{"formula": "ordered Sn0.375Ge0.0625Si0.5625", "sg": "No. 160", "case": "-1.5% strain applied along the [11-20] axis", "xc": "PBEsol", "average volume per atom [Å³/atom]": 25.8}